Relaxed structures from a DFT study of the aqueous cleavage of the Si-O bond of Si(CH3)2(OH)-OSiH3 (a cluster model of a low-k organosilicate) by OH⁻ with N(CH3)4⁺; 3 further explicit waters, its parts already together

They can include metastable forms and fragments. Learned potentials proposed many of the starting structures.

The reactants' complex (6 C, 29 H, 1 N, 6 O and 2 Si atoms, singlet), relaxed in B3LYP-D4 in a continuum of water:
44
pbc="F F F"
C -0.24 3.99 -0.413
Si 0.092 2.2 0.018
C 1.284 2.077 1.449
O -1.274 1.389 0.29
O 0.91 1.539 -1.291
Si 0.848 1.227 -2.89
O -2.632 -0.018 -1.447
C 2.476 -1.47 -0.336
N 1.382 -2.354 0.182
C 1.303 -2.229 1.673
C 1.672 -3.777 -0.186
C 0.074 -1.937 -0.422
O -3.413 -1.641 0.714
O -3.479 2.732 0.874
O -1.663 -0.165 2.351
H 0.694 4.53 -0.639
H -0.74 4.506 0.423
H -0.898 4.066 -1.296
H 1.534 1.026 1.666
H 0.841 2.513 2.36
H 2.223 2.614 1.236
H -3.205 -1.152 -0.114
H 2.214 0.895 -3.365
H 0.348 2.404 -3.648
H -0.045 0.075 -3.178
H -2.007 -0.468 -2.034
H 2.522 -1.578 -1.426
H 2.244 -0.435 -0.067
H 3.423 -1.785 0.119
H 0.496 -2.878 2.034
H 2.265 -2.538 2.1
H 1.09 -1.184 1.924
H 0.865 -4.409 0.205
H 2.632 -4.064 0.26
H 1.72 -3.851 -1.279
H -0.129 -0.9 -0.139
H 0.15 -2.025 -1.512
H -0.713 -2.595 -0.038
H -2.059 0.54 -0.829
H -2.845 -1.191 1.379
H -3.712 3.237 0.081
H -2.632 2.251 0.631
H -1.472 0.463 1.581
H -2.139 0.372 3.001

The products' complex (6 C, 29 H, 1 N, 6 O and 2 Si atoms, singlet), relaxed in B3LYP-D4 in a continuum of water:
44
pbc="F F F"
C 1.032 2.804 -1.083
Si 2.018 1.638 -0.015
C 3.422 0.835 -0.922
O 1.029 0.436 0.541
O -0.998 1.201 1.954
Si -2.398 1.626 1.269
O 2.663 2.471 1.273
C -1.64 -2.959 -2.433
N -0.895 -1.975 -1.583
C 0.572 -2.287 -1.623
C -1.121 -0.588 -2.108
C -1.387 -2.061 -0.169
O 1.575 -1.655 2.265
O 0.619 2.986 3.031
O -0.821 -0.899 3.549
H 0.213 3.264 -0.506
H 0.584 2.269 -1.937
H 1.667 3.613 -1.478
H 3.044 0.268 -1.788
H 4.136 1.588 -1.293
H 3.967 0.137 -0.267
H 0.202 0.724 1.057
H -2.966 2.876 1.866
H -2.268 1.884 -0.197
H -3.447 0.571 1.42
H 1.994 2.756 1.946
H -1.464 -3.965 -2.035
H -1.268 -2.884 -3.461
H -2.708 -2.713 -2.393
H 0.722 -3.301 -1.234
H 0.911 -2.223 -2.664
H 1.097 -1.554 -1.003
H -0.565 0.114 -1.479
H -2.195 -0.371 -2.067
H -0.76 -0.546 -3.142
H -0.832 -1.339 0.437
H -2.458 -1.827 -0.159
H -1.214 -3.08 0.197
H 0.758 -1.508 2.792
H 1.512 -0.943 1.587
H 0.218 3.862 2.931
H -0.054 2.342 2.648
H -1.558 -1.488 3.33
H -0.939 -0.1 2.949

An intermediate (6 C, 29 H, 1 N, 6 O and 2 Si atoms, singlet), relaxed in B3LYP-D4 in a continuum of water:
44
pbc="F F F"
C 2.978 -1.441 0.976
Si 1.728 -1.582 -0.429
C 0.965 -3.265 -0.821
O 2.912 -1.797 -1.781
O 0.256 -1.245 0.754
Si -0.084 -1.638 2.286
O 1.275 -0.084 -1.15
C -1.827 4.128 1.333
N -1.551 2.69 1.01
C -2.626 1.829 1.604
C -0.224 2.296 1.584
C -1.532 2.508 -0.478
O -1.947 -1.194 -0.938
O 1.698 -2.402 -4.102
O -0.336 -0.611 -3.312
H 4.022 -1.489 0.629
H 2.841 -0.494 1.523
H 2.833 -2.257 1.705
H 0.071 -3.134 -1.453
H 0.632 -3.77 0.099
H 1.659 -3.931 -1.356
H 3.459 -1.013 -1.93
H 0.319 -3.033 2.632
H -1.552 -1.53 2.523
H 0.583 -0.742 3.275
H 0.648 0.379 -0.577
H -2.804 4.398 0.914
H -1.833 4.245 2.423
H -1.036 4.742 0.886
H -2.406 0.783 1.365
H -2.631 1.98 2.69
H -3.589 2.126 1.171
H -0.258 2.439 2.67
H -0.041 1.242 1.345
H 0.552 2.929 1.137
H -0.718 3.115 -0.893
H -1.373 1.447 -0.698
H -2.498 2.836 -0.88
H -1.526 -1.075 -1.812
H -1.186 -1.212 -0.309
H 1.508 -3.351 -4.066
H 2.175 -2.202 -3.245
H 0.208 -1.318 -3.723
H 0.254 -0.304 -2.582
